Calculations on a K_Zr center in ZrN (space group Fm-3m, no. 225) (chemical potentials bounded by the elemental phases or spontaneous vacancy formation, competing compounds not considered) with RPBE on r2SCAN geometries (remark: not checked against measurements) yield a dissolution energy of K from bulk K (Zr-rich) of 4.09 eV and a dissolution energy of K from bulk K (N-rich) of 2.12 eV.
With PBEsol on HSE06 geometries, we obtain for a Ti_Ga-C_O pair in beta-Ga2O3 (charge 0, spin 1/2, on the Ga site with 6 O at a mean 2.00 Å and the O site with 3 Ga at a mean 1.87 Å, about Cs symmetry, nucleus: Ga with 4 O at 1.83 to 1.87 Å, 3.32 Å from the atom with the most spin, mean of 2 alike) (remark: this charge is never the stable one; the isotropic part lacks core polarization) a gallium-69 contact hyperfine constant of -8.24 MHz and an axial hyperfine coupling constant b of ⁶⁹Ga (with A∥ = a + 2b) of 0.39 MHz.
Calculations on wurtzite GaN with Li on 4.17% of the cation sites and Nb on 4.17% of the cation sites (stress-free, one quasi-random Ga44Li2Nb2N48 cell, uniform polarization reversal through the layered hexagonal structure) with DFT (PBEsol) (remark: the same calculation in r2SCAN+rVV10 missed its lab check; real films switch at far lower fields) yield an ideal coercive field from the steepest point of the switching energy profile, forward of 31.6 MV/cm and an E_c (intrinsic, max. path slope, backward) of 29.7 MV/cm.
With harmonic transition-state theory on r2SCAN+rVV10//rev-vdW-DF2, we obtain for the reaction Rh(CH2CHCH2)(CO)2* → Rh(CO)2* + CH2CHCH2* on the Al/Rh termination of RhAl(110) precovered by CH3CH(CH2)CH3 at 2.0 per nm² (supercell area of 1.01 nm²) (remark: the same calculation in rev-vdW-DF2 missed its lab check on clean surfaces' barriers; the layer rearranges into a higher form than its reference, and a lower one may exist; may be too fast, as any rise to the separated fragments isn't counted) a decadic logarithm of the forward rate coefficient in s⁻¹ at 200 °C of 6.4, a decadic logarithm of the forward rate coefficient in s⁻¹ at 300 °C of 7.6, a decadic logarithm of the forward rate coefficient in s⁻¹ at 400 °C of 8.5 and a decadic logarithm of the reactive sticking coefficient at 300 °C in the absence of blocking by the layer of 0.0.
With harmonic transition-state theory on r2SCAN+rVV10//rev-vdW-DF2, we obtain for H2* → 2 H* on N-precovered Ir(111) (5.8 N/nm²) (supercell area of 1.03 nm²) (remark: the same calculation in rev-vdW-DF2 missed its lab check on clean surfaces' barriers; a stray imaginary mode, so a lower structure may lie near; the saddle is mainly another motion than the bond's breaking) a decadic logarithm of the forward rate coefficient in s⁻¹ at 200 °C of 11.8, a decadic logarithm of the forward rate coefficient in s⁻¹ at 300 °C of 11.7 and a decadic logarithm of the forward rate coefficient in s⁻¹ at 400 °C of 11.7.
With HSE06 hybrid DFT, we obtain for a Hf_Mg center in ordered Mg0.5Zn0.5Se (space group P-4m2, no. 115) (alloy with ordered site occupancies) a most positive stable charge of 2 e and a lowest charge state that is stable of 0.00 e.
With B3LYP-D4/C-PCM with 12 explicit outer waters, we obtain for [Pt(SO4)2(H2O)2]2− in water (square planar, singlet, ligand bound by 2 sulfuryl O; ligand, in any protonation state: sulfate) a mean interatomic distance from Pt to the ligand's sulfuryl O of 2.036 Å, an average platinum–water bond length of 2.050 Å, a total number of HBs donated to the outer solvating waters of 2 and a number of hydrogen bonds accepted from outer-sphere water molecules of 10.
With BEEF-vdW on rev-vdW-DF2 geometries, we obtain for an ordered monolayer of the phosphonic acid C10H6F17O3P (R-PO(OH)2 → RPO3H* + H*, R = 1H,1H,2H,2H-perfluorodecyl, H* on a surface anion) on bare tetragonal SrTiO3(001), SrO-ended (Γ = 2.2 molecules nm⁻², 2/cell) (remark: not checked against measurements; protons moved, so the layer isn't quite the equation's product; includes a rearrangement of the surface) a SAM formation energy per molecule vs the unfunctionalized surface and gas-phase precursor (negative if exothermic) of -4.00 eV.